Simulation summary

MnP-type PtGe (space group Pnma), (010) surface, 7.5 Å film by optB88-vdW -> work function Φ 5.0 eV